Simulation summary

Task: estimate the r²SCAN on HSE06 geometries result for Be on Al's site next to interstitial H in wurtzite AlN (space group P63mc) (charge -1, spin 1/2, about Cs symmetry, nucleus: Al with 4 N at 1.90 to 1.92 Å and 1 H at 1.94 Å, 1.94 Å from the atom with the most spin, mean of 2 alike) (remark: this charge is never the stable one).
Answer: e²qQ/h of ²⁷Al 1.31 MHz and site spin magnetisation (Voronoi-cell integration) 0.005 electrons

Task: estimate the r²SCAN on HSE06 geometries result for the complex formed by Hf on the Al site and an Al vacancy (Hf_Al–V_Al) in theta-alumina (charge 0, spin 1, on the Al site with 4 O at a mean 1.77 Å and the Al site with 4 O at a mean 1.77 Å, about Cs symmetry, nucleus: Al with 4 O at 1.75 to 1.79 Å, 3.17 Å from the atom with the most spin, mean of 2 alike) (remark: the ground state is unsure).
Answer: e²qQ/h of ²⁷Al 4.57 MHz and site spin magnetisation (Voronoi-cell integration) -0.001 electrons